{"compound": "monoclinic hafnia", "system": "silicon-on-hafnium substitution paired with a carbon-on-oxygen substitution (Si(Hf)–C(O)), charge +1, spin 1/2, on the O site with 4 Hf at a mean 2.20 Å, about C1 symmetry, nucleus: Hf with 7 O at 2.02 to 2.30 Å, 3.19 Å from the atom with the most spin", "method": "r2SCAN on HSE06 geometries", "remark": "this charge is never the stable one; the isotropic part lacks core polarization", "¹⁷⁷Hf Fermi contact hyperfine interaction [MHz]": 15.6, "b(¹⁷⁷Hf) in A∥ = a + 2b [MHz]": 1.06}